Calculated properties

rev-vdW-DF2 gives the band of the twist of CH2 bonded to C and N (mixed with the rock of CH3 bonded to C; 3 modes per cell) at the reacting site before the step O-H* + O-Hf(NEtMe)3* → (O)2Hf(NEtMe)2* + HNEtMe (earlier: Hf(NEtMe)4 binds at O-H and loses NEtMe as HNEtMe) on OH-terminated amorphous SiO2 (4.1 OH nm⁻²) (slab model with a cell area of 1.5 nm²) (remark: not checked against measurements; one small patch, and a learned potential made the glass) an IIR per cell (E ⊥ surface) of 1.0 km/mol.

rev-vdW-DF2 predicts that H2O* → OH* + H* on the Si/Ti-terminated C54-TiSi2(131) surface (lattice parameters a < b < c) has an oxygen-hydrogen distance in the activated complex (bond being broken) of 1.34 angstrom, an imaginary frequency of the transition state (magnitude, rigid slab) of 1245 cm⁻¹, a transition-state net Bader charge of the adsorbate of -0.44 e and a ZPE correction to Ea,fwd of -0.19 eV.

rev-vdW-DF2 predicts that an ordered monolayer of the carboxylic acid C13H26O2 (R-COOH → RCOO* + ½ H2, R = dodecyl) on clean tantalum (110) surface (4.35 molecules/nm², 1 per cell) (remark: a carboxylate has bent over, and binds through its carbon too) has a number of gauche torsions along the tails, Ng of 0 per cell, an average number of bonds anchoring the adsorbate to the surface of 8 per molecule, an average O–Ta bond length (molecule–surface) of 2.20 angstrom and an average C–Ta bond length (molecule–surface) of 2.50 angstrom.

DD-RSH-CAM predicts that As_O in sapphire (Al2O3) has a nearest-neighbor As-Al distance (charge state 0) of 2.15 angstrom, a magnitude of the As displacement from its lattice site for defect charge 0 of 0.21 angstrom, a nearest-neighbor As-Al distance (charge state -1) of 2.12 angstrom and a magnitude of the As displacement from its lattice site for defect charge -1 of 0.15 angstrom.

rev-vdW-DF2 predicts that the decomposition of surface-bound H2 to 2 surface-bound hydrogen atoms on Rh(111) already carrying 7.0 Cl per nm² (periodic surface cell of 1.01 square nanometres) (remark: this method missed its lab check on clean surfaces' barriers; it binds differently on the clean surface) has a transition-state energy relative to that on the clean surface, both referenced to the gas phase of 0.62 eV.

PBE0-D3(BJ) gives gaseous PdCl2(cod) (cod: 1,5-cyclooctadiene) a dipole moment of the molecule, μ of 9.24 D, an orbital energy of the HOMO of -7.20 eV, a theoretical energy difference between the LUMO and the HOMO of 4.67 eV, a zero-point vibrational correction of 490.0 kJ/mol, an absolute entropy at 298 K (standard state) of 444 J/(mol K) and a harmonic ν̃ of the most intense IR band of 3084 cm⁻¹.

RPBE on r2SCAN geometries gives W replacing Ag at the peak of the γ-surface path for a 1/6[11-2] displacement on (111) in Ag (#225) (remark: not checked against measurements) a segregation energy at the site closest to the fault plane (negative = bound) of 0.072 eV and an E_seg at the most stable site near the fault, negative for binding of 0.001 eV.

r2SCAN + transition-state theory with a kT/h prefactor predicts that Si dangling bond (two Si and one O back bonds) near the interface of HfO2 on Si(001) with a SiO2 interlayer (0.5 Å into the Si from interface 4, the lower (001) face of Si against SiO2, total charge +1, reaction: Si-H + H on an anion → bare Si + H2) (remark: one path at one site in one model; the reactants have a lower arrangement; the same calculation in HSE06 missed its lab check) has a lg(kf/s⁻¹), ZPE-corrected, at 125 °C of 6.0 and a lg(kf/s⁻¹), ZPE-corrected, at 400 °C of 9.0.

RPBE on rescaled r2SCAN geometries gives the O–vacancy complex in Os (#194) (equilibrated vacancies, P_H2O = P_H2 = 1 bar, provided no compound phase forms) (remark: not checked against measurements) a log₁₀ solubility of O (O/host atomic ratio) at 100 °C of -66.5, a log₁₀ solubility of O (O/host atomic ratio) at 400 °C of -37.7 and a log₁₀ solubility of O (O/host atomic ratio) at 800 °C of -24.3.

scalar-relativistic r2SCAN predicts that an isolated pair of neutral Mg and Mo atoms (lowest electronic state found, spin-unrestricted) has a ⟨S^2⟩ at 0.5 Å separation of 2.36, a ⟨S^2⟩ at 0.6 Å separation of 2.28, a ⟨S^2⟩ at 0.7 Å separation of 2.25, a ⟨S^2⟩ at 0.8 Å separation of 2.02, a ⟨S^2⟩ at 0.9 Å separation of 2.03 and a ⟨S^2⟩ at 1 Å separation of 2.02.

DFT-r2SCAN predicts that the (V_Ge–As_Ge) defect complex in rutile GeO2 (charge -3, atom: O with 1 As at 1.71 Å and 1 Ge at 1.81 Å, 1.7 Å from the defect) has a QTAIM atomic charge of O in the ground state of -1.19 e and a change in O Bader charge relative to the perfect crystal of 0.10 e.

transition-state theory on rev-vdW-DF2//r2SCAN+rVV10 gives the reaction Ru(tmm)(CO)3 → Ru(tmm)(CO)2* + CO (Ru(tmm)(CO)3 = tricarbonyl(trimethylenemethane)ruthenium) on a-InGaZnO4 with a surface OH coverage of 6.9 per nm² (A = 1.16 nm², P = 10 Pa) (remark: this method missed its lab check on sticking probabilities; one patch of a glass that a learned potential made; the slab has a lower form; with estimated vibrations) an activation energy for reaction out of the adsorbed state from the Arrhenius equation at 250 °C of 1.61 eV, a lg(k/s⁻¹) for the reaction starting from the adsorbed state, 250 °C of -2.9, a log10 of the reverse rate constant in s⁻¹ at 250 °C of 8.9 and a log10 γ (γ = reaction probability per collision) at 250 °C of -14.2.

PBE0-D3(BJ)//ωB97X-D3(BJ) gives the gas-phase dissociative ionization e⁻ + BMe2(OH2) → BMe(OH2) + CH3⁺ + 2 e⁻ (remark: not checked against measurements; a ligand is only loosely held, with no true bond) a thermochemical threshold Eth(0 K) of 13.44 eV.

ωB97M-V//ωB97X-D3(BJ) predicts that the gas-phase dissociation IrO2H2⁺ → Ir(O)H2⁺ + O (remark: not checked against measurements; unsure, as CCSD(T) disagrees) has an E_diss at 0 K of 4.31 eV.

DFT-PBEsol predicts that the densely packed, square-faceted A step on the (111) facet of Co1 Si2 (cubic fluorite, unreconstructed, terrace termination: full Si-Co-Si layer, step height: one layer, vicinal plane: (335), terrace width: 11.9 Å, edge: lowest in PBEsol energy at midpoint μ, least coordinated edge atom: Si (CN 5), Si excess over bulk and terraces: 1 per period) has a reduction in step energy per period due to relaxation of 107 meV, a number of extra broken bonds per step period relative to the terraces (2.76 Å cutoff) of 2.67, a periodicity L along the step direction of 3.76 angstrom and a step height of 3.07 angstrom.

LAK on r2SCAN geometries gives an O atom (bonded to 2 In and 1 Ga; 2.07 Å from the defect) at an O vacancy (charge +2; the missing O was bonded to 3 In and 1 Ga; nearest metals Ga at 2.1 Å, In at 2.5 Å, In at 2.5 Å, In at 2.6 Å and Zn at 2.8 Å) in amorphous In-Ga-Zn-O (In:Ga:Zn = 4:1:1) (remark: such values missed their lab check; a learned potential made the glass) an oxygen-17 quadrupolar coupling C_Q of 3.62 MHz.